Computed values

TiB3N4 (Pm) by MGGAC -> D(E) averaged from about 0.2 eV below to about 0.2 eV above E_F 0.191 states/eV per atom
Ti2FeIr2PdAl2 (P-4m2, #115) by LAK (remark: doubtful: it includes the strain energy of another functional's geometry) -> ΔH_f -0.8 eV per atom
SrCdC2N4 (R-3m, #166), 1 + 1 superlattice by PET-OMat-S (machine-learned potential) -> elastic stiffness coefficient c44 9.71 GPa, Poisson's ratio ν_H in the Hill approximation 0.393, isotropic aggregate V_P 4.842 km/s, transverse sound velocity v_t of the polycrystalline aggregate 2.033 km/s, elastic Debye temperature θ_D 274.0 K
Mg6GeO8 (Fm-3m, #225), at 6 GPa by PET-OMat-S (machine-learned potential) -> atomic volume 10 A^3/atom